Crystal & Space group & System & Theory & Remark & Result \\
\hline
LiTiPd2 & Fm-3m & (221) surface & r2SCAN & - & work function Φ 3.87 eV \\
Ca11LaPd11ScF72 & P1 & - & r2SCAN & - & theoretical band-gap energy 2.41 eV \\
V$_{7}$HfGd$_{7}$SiO$_{32}$ & Cm & - & HSE06 & the magnetic order is undecided & magnetization M 0.15 μB/atom \\
BaAl2Te4 & P4/nbm & - & r2SCAN+rVV10 & - & enthalpy of formation -1.06 eV/atom \\
TlLu7Ge4O20 & Pc & (10-1) surface & r2SCAN & - & surface energy γ 1.03 J m⁻² \\
SnZnSiO$_{5}$ & Pnnm & - & r2SCAN & - & volume 12.9 A^3/atom \\
Fe$_{5}$SiB$_{2}$ & I4/mcm & elements: metals & r2SCAN & - & lowest antisite pair formation energy 1.48 eV \\
AgLuBaTe$_{3}$ & Cmcm & - & HSE06 & - & theoretical minimum direct energy gap 1.67 eV \\
Al$_{2}$GaAs$_{3}$ & P3m1 & - & r2SCAN+rVV10 & - & theoretical band-gap energy 1.59 eV \\
Ta$_{8}$As$_{3}$Se & P4mm & - & r2SCAN+rVV10 & - & volume 17.8 A^3/atom \\
WBa$_{3}$O$_{6}$ & P2$_{1}$/c & - & r2SCAN & - & modulus of elasticity in shear 32 GPa; Young's modulus (Y) 87 GPa \\
Ta$_{4}$Ba$_{3}$O$_{12}$ & I4/mmm & - & r2SCAN & - & crystal density 8.34 g/cc; E$_{hull}$ (compound itself excluded from the hull) 23 meV per atom; cohesion energy 7.00 eV/atom; N(E$_{F}$) 0.18 per eV per atom \\